Computed values

Task: estimate the r2SCAN+rVV10 result for the band of the scissor of GeH2 bonded to two Si (2 modes per cell) at the reacting site before the step H* + H* → H2(g) (with one atom from each of two neighbouring top atoms that aren't dimerised (GeH-H and GeH-H); each site atom also has an outer H) on H-covered Si(001)-2×1 (2.4 nm² cell).
Answer: intensity-weighted mean harmonic frequency 847 1/cm and harmonic wavenumber ν̃ of the deuterated analogue (D instead of H) 603 1/cm

Task: estimate the ωB97M(2)//PBE0-D3(BJ) result for the gas-phase reaction Zr(NHMe)(NMe2)3 → ZrH(NMe2)3 + HN=CH2 (remark: not checked against measurements; the saddle lies below the separated products).
Answer: single-step enthalpy barrier at 298 K 172.0 kJ mol⁻¹